When Ga$_{4}$Al$_{11}$SiP$_{4}$Sb$_{12}$ (Cm) is calculated with GGA-PBEsol, the calculated widest gap near the Fermi level is 0.261 eV and the calculated gap between filled and empty levels is 0.000 eV. When CdGePAs(0 1 0) (Cc) (slab thickness = 12.4 Å) is calculated with N12, the electron affinity is 4.04 eV. When MgNiSi(0 1 0) (Pnma) (slab thickness = 4.0 Å) is calculated with HSE12s (remark: doubtful: it includes the strain energy of another functional's geometry), the surface energy is 1.35 J/m². When Al2B4N3P3 (C222) is calculated with PBEsol+D3(BJ), the calculated widest gap near the Fermi level is 0.317 eV and the calculated gap between filled and empty levels is 0.317 eV. When Sr$_{2}$CoCuP$_{2}$ (P$\bar{6}$m2) is calculated with r²SCAN+rVV10, the density of states within about 0.4 eV of the Fermi level is 0.474 states/eV per atom, the spin polarisation near the Fermi level is -61.08 % and the largest spin moment on one atom is 1.521 μB. We ran HSE on a (100)-cut slab of Zr$_{2}$Co$_{2}$Sn (ca. 11 Å thick, in the ordered crystal's own setting, outermost Co sites occupied by Mn) and found that its calculated band gap is 0.00 eV. We ran PET-OMat-S (machine-learned potential) on Sr$_{2}$CaBN$_{3}$ (P4/mmm) and found that its elastic constant C44 is 13.94 GPa and its Poisson's ratio (Hill average) is 0.318. We ran GGA-PBEsol on Vac$_{\mathrm{Ti}}^{0}$ (site 2 of 3) in MgTi$_{5}$Ni$_{6}$ (C2/m) (24-site supercell) and found that its density of states within about 0.4 eV of the Fermi level is 0.956 states/eV per atom. We ran GGA-PBEsol on Kr$_{\mathrm{i}}^{0}$ in Sr$_{2}$FeO$_{3}$ (Immm) (vs. pure elements, 30 atoms/cell) (remark: doubtful) and found that its defect formation energy is 5.71 eV. When Li$_{\mathrm{Nb}}$ (3-fold site) in hexagonal perovskite Ba$_{5}$Nb$_{4}$O$_{15}$ (1 out of 4) is calculated with HSE, the calculated widest gap near the Fermi level is 1.768 eV, the calculated gap between filled and empty levels is 0.000 eV, the net spin moment of the cell is 2 μB and the largest spin moment on one atom is 0.562 μB. When undoped Ba5Nb4O15 (layered perovskite, P-3m1) is measured, the band gap is 3.85 eV. We ran r²SCAN on BaVAsO$_{6}$(11$\bar{2}$0) (P312) (slab thickness = 10.0 Å) (remark: doubtful: the cell isn't fully relaxed) and found that its electron affinity is 5.09 eV. When Vac$_{\mathrm{Ge}}^{0}$ (next to 2 Ge, 2 Pd and 4 Pt) in Pt$_{7}$PdGe$_{3}$Si$_{5}$ (Pm) (vs. pure elements, 32 atoms/cell) is calculated with HSE (remark: doubtful: it includes the strain energy of another functional's geometry), the defect formation energy is 0.71 eV. When ScZrS(1 0 0) (P4/nmm) (slab thickness = 9.0 Å) is calculated with r²SCAN+SOC (remark: doubtful: it includes the strain energy of another functional's geometry), the surface energy is 1.45 J/m². We ran r²SCAN+D3(BJ) on Sb$_{\mathrm{Se}}^{0}$ in Sb$_{6}$S$_{2}$Se$_{2}$Te$_{5}$ (P$\bar{1}$) (30-site supercell) and found that its density of states within about 0.4 eV of the Fermi level is 0.281 states/eV per atom. When the (110) surface of LiZrRhSn (F-43m) (9.0 Å film) is calculated with HSE, the electron affinity is 2.99 eV. We ran r²SCAN on KAlSiO$_{4}$ (I$\bar{4}$) and found that its lattice constant a is 5.323 Å and its lattice constant c is 7.596 Å. When CoCuAl$_{2}$(1 1 0) (Fm$\bar{3}$m) (slab thickness = 4.1 Å) is calculated with r²SCAN+rVV10, the work function is 4.83 eV. We ran MVS on TaMoN(0 1 0) (Cm) (slab thickness = 7.3 Å) and found that its density of states within about 0.2 eV of the Fermi level is 0.540 states/eV per atom. When Ca$_{2}$Pt$_{2}$In (C2/c) is calculated with PET-OMAD-S (machine-learned potential), the bulk modulus is 75 GPa. When Ca$_{4}$PbTe$_{5}$(1 0 0) (I4/mmm) (slab thickness = 9.0 Å) is calculated with GGA-PBEsol, the calculated band gap is 1.27 eV. When Ga$_{2}$BP$_{3}$ (Cm) is calculated with r²SCAN, the calculated widest gap near the Fermi level is 1.085 eV and the calculated gap between filled and empty levels is 1.085 eV. When PdNb$_{2}$S$_{6}$ (C2/m) is calculated with rVV10, the density of states within about 0.4 eV of the Fermi level is 0.170 states/eV per atom. When Cr$_{9}$CoIr$_{2}$ (Immm) is calculated with GGA-PBEsol, the density of states within about 0.4 eV of the Fermi level is 1.169 states/eV per atom, the spin polarisation near the Fermi level is -0.99 %, the largest spin moment on one atom is 1.164 μB and the energy of mixing from Cr3Ir and Cr3Co in the Immm structure is 1.076 meV/atom. When Pd substituting for Rh (site 4 of 4) in W2Rh9Zn (P4/mmm) (5.56% Pd) is calculated with r²SCAN, the lattice constant a is 3.828 Å, the lattice constant c is 11.48 Å, the mean distance from the doped site to its 12 nearest neighbours is 2.712 Å and the change in volume per atom is 0.261 %.